DFT results

1. SnMgGe₂N₄ in Cm, under biaxial strain of +2.4% in the (001) plane, other dimensions fixed: GGA-PBE (remark: doubtful: the k-points may have missed a band edge, or a crossing of bands) electron band mass 0.57 mₑ